With DFT-r2SCAN, we obtain for a P atom occupying a Si lattice site next to a C atom occupying a Si lattice site (P(Si)–C(Si)) in β-silicon nitride in P63/m (charge 0, C1 symmetry, atom: the defect's P, with 4 N as neighbours) an Einstein frequency along the stiffest axis (all other atoms fixed) of 769 1/cm, an Einstein wavenumber along the intermediate principal axis (all other atoms fixed) of 584 1/cm and a lowest principal Einstein frequency of the atom with the rest of the lattice held fixed of 565 1/cm.
Calculations on the O self-interstitial (O(i)) in monoclinic zirconia (charge +2, C1 symmetry, atom: the defect's O, with 2 O and 2 Zr as neighbours) with DFT-r2SCAN yield an Einstein frequency along the stiffest axis (all other atoms fixed) of 642 1/cm, an Einstein wavenumber along the intermediate principal axis (all other atoms fixed) of 501 1/cm and a lowest principal Einstein frequency of the atom with the rest of the lattice held fixed of 343 1/cm.
With DFT-r2SCAN, we obtain for N at an interstitial site next to substitutional C (N(i)–C(Si)) in silicon (charge 0, C1 symmetry, atom: the defect's C, with 4 Si as neighbours) an Einstein frequency along the stiffest axis (all other atoms fixed) of 624 1/cm, an Einstein wavenumber along the intermediate principal axis (all other atoms fixed) of 561 1/cm and a lowest principal Einstein frequency of the atom with the rest of the lattice held fixed of 540 1/cm.
Calculations on a C atom occupying a B lattice site next to a C atom occupying a B lattice site (C(B)–C(B)) in c-boron nitride (charge +1, Cs symmetry, atom: the defect's C with the longer distance to its nearest N, with 3 N as neighbours) with PBEsol at r2SCAN's lattice yield an Einstein frequency along the stiffest axis (all other atoms fixed) of 1009 1/cm.
Calculations on a N atom occupying an O lattice site next to a C atom occupying an Al lattice site (N(O)–C(Al)) in α-alumina in R-3c (charge 0, C1 symmetry, atom: the defect's C, with 1 N and 2 O as neighbours) with DFT-r2SCAN yield an Einstein frequency along the stiffest axis (all other atoms fixed) of 1262 1/cm, an Einstein wavenumber along the intermediate principal axis (all other atoms fixed) of 1006 1/cm and a lowest principal Einstein frequency of the atom with the rest of the lattice held fixed of 732 1/cm.
Calculations on N at an interstitial site next to a Zr atom occupying a Hf lattice site (N(i)–Zr(Hf)) in monoclinic hafnium oxide in P21/c (charge -1, at a 3-fold site of O, C1 symmetry, atom: the defect's N, with 1 O, 2 Hf and 1 Zr as neighbours) with DFT-r2SCAN yield an Einstein frequency along the stiffest axis (all other atoms fixed) of 674 1/cm, an Einstein wavenumber along the intermediate principal axis (all other atoms fixed) of 623 1/cm and a lowest principal Einstein frequency of the atom with the rest of the lattice held fixed of 468 1/cm.
With DFT-r2SCAN, we obtain for O at an interstitial site next to H at an interstitial site (O(i)–H(i)) in zinc-blende GeSi (an ordered alloy, charge -1, Cs symmetry, atom: the defect's H, with 1 Si as neighbours) an Einstein frequency along the stiffest axis (all other atoms fixed) of 1498 1/cm, an Einstein wavenumber along the intermediate principal axis (all other atoms fixed) of 908 1/cm and a lowest principal Einstein frequency of the atom with the rest of the lattice held fixed of 777 1/cm.
With DFT-r2SCAN, we obtain for N on C's site next to interstitial O in 4H-SiC in P63mc (4H polytype, charge +1, Cs symmetry, atom: the defect's N, with 4 Si and 1 O as neighbours) an Einstein frequency along the stiffest axis (all other atoms fixed) of 728 1/cm, an Einstein wavenumber along the intermediate principal axis (all other atoms fixed) of 705 1/cm and a lowest principal Einstein frequency of the atom with the rest of the lattice held fixed of 518 1/cm.
Calculations on a Si atom occupying a Ga lattice site next to a Li atom occupying a Zn lattice site (Si(Ga)–Li(Zn)) in monoclinic IGZO in P2/m (Ga and Zn ordered in rows, charge 0, C1 symmetry, atom: the defect's Si, with 4 O as neighbours) with DFT-r2SCAN yield an Einstein frequency along the stiffest axis (all other atoms fixed) of 663 1/cm, an Einstein wavenumber along the intermediate principal axis (all other atoms fixed) of 640 1/cm and a lowest principal Einstein frequency of the atom with the rest of the lattice held fixed of 523 1/cm.
Calculations on a Sn atom occupying a Si lattice site next to a N atom occupying an O lattice site (Sn(Si)–N(O)) in α-quartz silica in P3221 (charge 0, C1 symmetry, atom: the defect's N, with 1 Si and 1 Sn as neighbours) with DFT-r2SCAN yield an Einstein frequency along the stiffest axis (all other atoms fixed) of 859 1/cm, an Einstein wavenumber along the intermediate principal axis (all other atoms fixed) of 466 1/cm and a lowest principal Einstein frequency of the atom with the rest of the lattice held fixed of 246 1/cm.
With DFT-r2SCAN, we obtain for a N-on-Ga antisite defect (N(Ga)) in gallium nitride (charge +1, C3v symmetry, atom: the defect's N, with 3 N as neighbours) an Einstein frequency along the stiffest axis (all other atoms fixed) of 646 1/cm, an Einstein wavenumber along the intermediate principal axis (all other atoms fixed) of 624 1/cm and a lowest principal Einstein frequency of the atom with the rest of the lattice held fixed of 474 1/cm.
Calculations on H at an interstitial site next to an O vacancy defect (H(i)–Vac(O)) in hafnon (hafnium silicate) (charge -3, C1 symmetry, atom: the defect's H, with 1 Si, 2 Hf and 1 O as neighbours) with DFT-r2SCAN yield an Einstein frequency along the stiffest axis (all other atoms fixed) of 1691 1/cm, an Einstein wavenumber along the intermediate principal axis (all other atoms fixed) of 1296 1/cm and a lowest principal Einstein frequency of the atom with the rest of the lattice held fixed of 608 1/cm.